Computed values

Task: estimate the DFT (r2SCAN) result for a missing O atom adjacent to F at the O position (V_O–F_O) in HfSiO₄ (space group I4₁/amd) (in the q = +3 charge state) (remark: such values missed their lab check).
Answer: initial-state ΔE_B(O 1s), defective minus perfect crystal, for a single atom 1.7 Å from the defect centre (lower signed value of 2 site types there) 1.35 eV, initial-state chemical shift of the oxygen 1s binding energy, referenced to the perfect lattice, for the atom with the higher value of 2 distinct kinds lying 1.7 Å from the centre of the defect 1.53 eV, initial-state Si 2p core-level binding energy shift relative to the pristine crystal for an atom 1.8 Å from the defect center 2.10 eV, initial-state O 1s core-level binding energy shift relative to the pristine crystal for an atom 3.1 Å from the defect center 2.80 eV, initial-state ΔE_B(O 1s), defective minus perfect crystal, for a single atom 3.2 Å from the defect centre (lower signed value of 2 site types there) 0.86 eV and initial-state chemical shift of the oxygen 1s binding energy, referenced to the perfect lattice, for the atom with the higher value of 2 distinct kinds lying 3.2 Å from the centre of the defect 2.69 eV

Task: estimate the DFT (r2SCAN) result for Sc at the Hf position adjacent to S at the O position (Sc_Hf–S_O) in baddeleyite-type HfO₂ (q = +1, 3-fold coordinated O site, host O–Hf bond lengths 2.04–2.14 Å) (remark: such values missed their lab check).
Answer: initial-state O 1s core-level binding energy shift relative to the pristine crystal for an atom 4.8 Å from the defect center 0.42 eV and initial-state O 1s core-level binding energy shift relative to the pristine crystal for an atom 4.9 Å from the defect center 0.40 eV

Q: What does DFT (r2SCAN) give for Cl at the O position adjacent to Be at the Ga position (Cl_O–Be_Ga) in β-Ga₂O₃ (charge +2, O position with CN 3 and d(O–Ga) = 1.84–1.94 Å, plus Ga position with CN 4 and d(Ga–O) = 1.84–1.87 Å) (remark: such values missed their lab check; the ground state's spin is unsure)?
A: The initial-state O 1s core-level binding energy shift relative to the pristine crystal for an atom 1.9 Å from the defect center is 0.25 eV, the initial-state O 1s core-level binding energy shift relative to the pristine crystal for an atom 2.0 Å from the defect center is 0.12 eV, the initial-state O 1s core-level binding energy shift relative to the pristine crystal for an atom 2.1 Å from the defect center is 0.24 eV, the initial-state O 1s core-level binding energy shift relative to the pristine crystal for an atom 2.3 Å from the defect center is 3.62 eV, the initial-state O 1s core-level binding energy shift relative to the pristine crystal for an atom 3.0 Å from the defect center is 0.58 eV and the initial-state O 1s core-level binding energy shift relative to the pristine crystal for an atom 3.3 Å from the defect center is 0.61 eV.

Task: estimate the DFT (r2SCAN) result for Sc at the Zr position adjacent to Hf at the Zr position (Sc_Zr–Hf_Zr) in monoclinic ZrO₂ (space group P2₁/c) (in the q = -1 charge state) (remark: such values missed their lab check).
Answer: initial-state O 1s core-level binding energy shift relative to the pristine crystal for an atom 3.0 Å from the defect center -0.16 eV, initial-state O 1s core-level binding energy shift relative to the pristine crystal for an atom 3.1 Å from the defect center -0.38 eV, initial-state ΔE_B(O 1s), defective minus perfect crystal, for a single atom 3.3 Å from the defect centre (lower signed value of 2 site types there) -0.39 eV, initial-state chemical shift of the oxygen 1s binding energy, referenced to the perfect lattice, for the atom with the higher value of 2 distinct kinds lying 3.3 Å from the centre of the defect -0.19 eV, initial-state ΔE_B(O 1s), defective minus perfect crystal, for a single atom 3.6 Å from the defect centre (lower signed value of 2 site types there) -0.45 eV and initial-state chemical shift of the oxygen 1s binding energy, referenced to the perfect lattice, for the atom with the higher value of 2 distinct kinds lying 3.6 Å from the centre of the defect -0.20 eV